Task: estimate the HSEsol result for Ag substituting for Mg in BaSr2Mg (C2/m) (1 in 8).
Answer: mean density of states in a window of roughly ±0.4 eV centred on E_F 0.919 states/eV per atom